* reactant complex of the gas-phase oxidative addition Rh(C2H4)2(acac) + HF → RhH(C2H4)2(acac)F, singlet; acac: acetylacetonate: PW6B95-D3(BJ)//ωB97X-D3(BJ) (remark: not checked against measurements) ΔH_298 with respect to the isolated reactants -39.8 kJ mol⁻¹
* the reactant complex of the gas-phase protolysis CrO2Cl2 + HN(CH3)2 → CrO2(N(CH3)2)Cl + HCl, singlet: PBE0-D3(BJ)//ωB97X-D3(BJ) (remark: not checked against measurements) ΔH_298 with respect to the isolated reactants -57.6 kJ mol⁻¹
* reactant-side complex (gas-phase ligand exchange, SnH2(CH3)2 + AlH3 → SnH3(CH3) + AlH2(CH3)), multiplicity = 1: r2SCAN-D4//ωB97X-D3(BJ) (remark: not checked against measurements) ΔH_298 with respect to the isolated reactants -48.8 kJ mol⁻¹
* reactant complex of the gas-phase silylation Hf(N(CH3)2)3Cp + SiH4 → Hf(N(CH3)2)2(SiH3)Cp + HN(CH3)2, multiplicity = 1: ωB97M-V//ωB97X-D3(BJ) (remark: not checked against measurements) ΔH_298 with respect to the isolated reactants -5.7 kJ mol⁻¹
* reactant complex of the gas-phase abstraction Pt(CH3)3Cp + NH2 → Pt(CH2)(CH3)2Cp + NH3, doublet state: PBE0-D3(BJ)//ωB97X-D3(BJ) (remark: not checked against measurements) ΔH_298 with respect to the isolated reactants -8.6 kJ mol⁻¹
* reactant complex of the gas-phase protolysis NbH3Cp2 + HI → NbH3CpI + CpH, multiplicity = 1: r2SCAN-D4//ωB97X-D3(BJ) (remark: not checked against measurements) ΔH_298 with respect to the isolated reactants -31.0 kJ mol⁻¹
* product complex of the gas-phase ligand exchange Ir(Me-amd)(CO)2 + SiH2Cl2 → IrCl(CO)2 + SiH2ClN(C(CH3)(NCH3))(CH3), singlet; Me-amd: N,N'-dimethylacetamidinate: PW6B95-D3(BJ)//ωB97X-D3(BJ) (remark: not checked against measurements) ΔH_298 with respect to the isolated reactants -73.1 kJ mol⁻¹
* reactant complex of the gas-phase oxidative addition IrCp + H2O → IrHCp(OH), spin multiplicity 3: ωB97M-V//ωB97X-D3(BJ) (remark: not checked against measurements; strong spin-orbit coupling is left out) ΔH_298 with respect to the isolated reactants -93.0 kJ mol⁻¹